NaMn(SCN)3·3H2O in P-3 by r²SCAN+rVV10 -> conduction-band effective mass parallel to the ab plane 16 m_0, electron effective mass along the c axis 20 m_0
C24H38Br2NiO2P2 in P-1 by r²SCAN+rVV10 -> me* (DOS) 7.2 m_0, effective DOS Nc (T = 300 K) 4.8e+20 cm^-3, spacing of the two lowest CBs 1.44 eV, hole density-of-states effective mass 22 m_0, effective density of states at the valence band edge at room temperature 2.5e+21 cm^-3, valence-band separation Ev1 − Ev2 0.13 eV
monoclinic SnZr2Ca3N6 in C2/m by DFT-r2SCAN -> Vzz(Zr) 2.31 ×10²¹ V/m², electric field gradient asymmetry η at the zirconium nucleus 0.07, Zr quadrupolar coupling constant CQ (absolute value) 9.83 MHz, highest nuclear quadrupole resonance frequency of zirconium 2.95 MHz, Vzz(Sn) -0.72 ×10²¹ V/m², electric field gradient asymmetry η at the tin nucleus 0.31
hexagonal GaTa2B in P63/mmc by DFT-r2SCAN -> mean Bader basin volume V_Bader of Ta 14.2 Å^3, mean Bader basin volume V_Bader of Ga 19.2 Å^3, mean Bader basin volume V_Bader of B 11.7 Å^3
tetragonal GaCd2RbO4 in I-42m by DFT-r2SCAN -> effective mass of electrons 0.22 m_0
hexagonal Zr5Sc in P-62m by DFT-r2SCAN -> V/N 23.6 Å^3/atom
HfTi4Se10 in P-3m1 by r²SCAN+rVV10 -> Vzz(Hf) -9.15 ×10²¹ V/m², electric field gradient asymmetry η at the hafnium nucleus 0.00, Hf quadrupolar coupling constant CQ (absolute value) 746 MHz, highest nuclear quadrupole resonance frequency of hafnium 160 MHz
rhombohedral GaNi3Sc4 in R-3m by DFT-r2SCAN -> average net Bader charge per Sc atom 1.48 e, average net Bader charge per Ni atom -1.52 e, average net Bader charge per Ga atom -1.37 e